First-principles data

1. monoclinic PbPuH₂F₈ [C2/m, no. 12]: r2SCAN electron effective mass 43.00 electron masses